Calculated properties

B3LYP-D4/C-PCM with 12 explicit outer waters predicts that the [Hf(NH2O)(OH)(H2O)5]2+ cation in aqueous media (dodecahedral, singlet, ligand bound by 1 O on N and 1 amine N; ligand, in any protonation state: hydroxylamine) has a mean bond length from Hf to the ligand's O on N of 2.089 Å, a mean Hf–N_amine distance of 2.270 Å, an average Hf–O(hydroxide) bond length of 2.059 Å, a mean hafnium–oxygen distance for inner-sphere water ligands of 2.267 Å, a number of H-bonds donated by the solute to the outer waters of 9 and a number of H-bonds accepted by the solute from the outer waters of 3.